Calculated properties

- (101) surface of α-cristobalite SiO$_2$ with 4.9 F/nm², ligand transfer F* + SiCl2(CH3)2 → Cl* + SiFCl(CH3)2, which hands Cl to a top Si atom (originally bonded to 3 O and 1 F), 1.63 nm² supercell: r²SCAN+rVV10 length of the new Cl-Si bond in the product 2.01 Å